Simulation summary

With PBE, we obtain for the (10-10) surface plane of hexagonal NiSb (thickness t = 3.4 Å) a density of states within about 0.2 eV of the Fermi level of 1.167 states/eV per atom. Calculations on the (110) surface plane of IrCoAl₂ (P4/mmm) (thickness t = 6.2 Å) with PBE yield a density of states within about 0.2 eV of the Fermi level of 0.606 states/eV per atom, a spin polarisation near the Fermi level of -19.86 % and a largest spin moment on one atom of 0.543 μB. With PBEsol, we obtain for the (010) surface plane of ordered Zr₀.₅Ti₀.₅Si₂ (Amm2) (thickness t = 3.6 Å) a density of states within about 0.2 eV of the Fermi level of 1.026 states/eV per atom. With PBE, we obtain for the (110) surface of Fe2PtPd (Pmmm) (4.3 Å film) a density of states within about 0.2 eV of the Fermi level of 0.909 states/eV per atom, a spin polarisation near the Fermi level of -56.72 % and a largest spin moment on one atom of 3.002 μB. With PBE, we obtain for the (101) surface plane of La₂Ni₂In (P4/mbm) (thickness t = 5.2 Å) a density of states within about 0.2 eV of the Fermi level of 0.972 states/eV per atom. With PBE, we obtain for the (10-10) surface plane of Sc₂YN₃ (P-3m1) (thickness t = 5.6 Å) a density of states within about 0.2 eV of the Fermi level of 0.477 states/eV per atom. With PBE, we obtain for the (100) surface plane of AuSn₂ (Pbca) (thickness t = 3.5 Å) a density of states within about 0.2 eV of the Fermi level of 0.457 states/eV per atom. With r²SCAN, we obtain for the (0001) surface of AuInSn (R-3m) (7.6 Å film) a density of states within about 0.2 eV of the Fermi level of 0.505 states/eV per atom. With r²SCAN, we obtain for CuSnO₂ (P4mm) (remark: doubtful) a density of states within about 0.2 eV of the Fermi level of 0.267 states/eV per atom. With PBE, we obtain for TaSnS₃Se (Pm) a density of states within about 0.2 eV of the Fermi level of 0.395 states/eV per atom. Calculations on the (11-20) surface of CoCuSi4 (R-3m) (5.8 Å film) with r²SCAN yield a density of states within about 0.2 eV of the Fermi level of 0.450 states/eV per atom. Calculations on the (100) surface of LiZrSiP (P4/nmm) (7.1 Å film) with LDA yield a density of states within about 0.2 eV of the Fermi level of 0.429 states/eV per atom.